Computed values

| Crystal | Symmetry | Method | Result |
|---|---|---|---|
| monoclinic C13H14O7 | C2/c | r2SCAN+rVV10 shifted to the HSE06 gap | photon energy at which the direct absorption coefficient reaches 1 μm⁻¹ 3.45 eV; theoretical E_onset − Eg 0.05 eV; photon energy at which the direct absorption coefficient reaches 10 μm⁻¹ 3.48 eV; direct-transition absorption coefficient α(589 nm) 0.00 per μm; ideal solar cell efficiency for a 0.5 μm thick absorber with direct absorption only 1.5 % |
| tetragonal MgRuIr6 | P4/mmm | r²SCAN | imaginary part of the interband dielectric function at 3 eV 17; imaginary part of the interband dielectric function at 5 eV 6.9 |
| monoclinic RbEuP4O12 | P2_1/c | r²SCAN | elastic modulus c46 -16.1 GPa |
| C3H7ClFN | P21/c | r2SCAN+rVV10 | B/G 2.08; longitudinal wave velocity 4.21 km s⁻¹; transverse acoustic velocity 2.28 km s⁻¹; vm 2.54 km s⁻¹; ΘD 366 K; minimum lattice contribution to the thermal conductivity 1.1 W/m·K |
| hexagonal Cr4GaC2As | P-6m2 | r²SCAN | resistivity–mean free path product along the worst axis 37.6 ×10⁻¹⁶ Ω m²; transport spin polarization 80 % |
| Sn3SbSe2 | Pnma | r2SCAN+rVV10 | Sn 5s orbital occupancy per atom 1.8; occupied Sn 5s band centre relative to EF -6.41 eV; Sn 5p orbital occupancy per atom 2.0; Sb 5s orbital occupancy per atom 1.6; occupied Sb 5s band centre relative to EF -9.51 eV; Sb 5p orbital occupancy per atom 3.4 |
| rhombohedral Sr3Ca3SnS8 | R-3m | r2SCAN+rVV10 | elastic modulus c11 92.4 GPa; elastic modulus c12 28.2 GPa; elastic modulus c13 33.8 GPa; elastic modulus c33 92.6 GPa; elastic modulus c44 39.5 GPa; elastic modulus c14 -9.1 GPa |
| Ca2AsP | P3m1 | r2SCAN+rVV10 | mh (∥ ab) 0.64 m_0; hole effective mass along [001] 0.42 m_0 |